First-principles data

crystal	case	theory	remark	log10 of the uptake rate on bare Si over that on Si2N2O (400 °C)	log10 of the uptake rate on bare Si over that on Si2N2O (500 °C)	log10 of the uptake rate on bare Si over that on Si2N2O (600 °C)
bare Si(100), with buckled dimers (p(2×2)) versus amorphous Si2N2O with 1.7 NH2, 3.4 OH and 3.4 NH per nm²	initial uptake of SiH4 with no inhibitor, precursor partial pressure 10 Pa	transition-state theory on HSE06-D3(BJ)//r²SCAN+rVV10 (no better than guessing on published processes)	r2SCAN+rVV10 missed its lab check on sticking probabilities; first steps on ideal surfaces, not a film's selectivity; one patch of a glass that a learned potential made; the slab has a lower form; this approach missed its lab check on selectivity	9.1	7.9	6.1